Simulation summary

B3 ZnO, biaxial ε∥ = -1.5%, (110) plane; DFT (PBEsol); theoretical bandgap energy: 0.57 eV; vs experiment: unstrained ZnO (zinc blende, F-43m): band gap 3.27 eV
Cs6VSiF14 (Cmmm); PBE+U; net spin moment: 0.04 μB/atom